Simulation summary

CH$_{3}$O(a) → HCHO(a) + H(a) on NiSi(111)-Ni/Si by r2SCAN+rVV10//rev-vdW-DF2 (remark: the same calculation in rev-vdW-DF2 missed its lab check) -> activation energy (E$_{a}$) relative to the adsorbed reactant state 1.59 eV
bond-breaking step SiF$_{4}$* → SiF$_{3}$* + F* on silicon-precovered molybdenum (321), 16.2 Si nm⁻², supercell area of 1.11 nm² by optB88-vdW//rev-vdW-DF2 (remark: the same calculation in rev-vdW-DF2 missed its lab check on clean surfaces' barriers) -> activation energy (E$_{a}$) relative to the adsorbed reactant state 1.16 eV, E$_{a}$,app (from the gas-phase reactant) 0.83 eV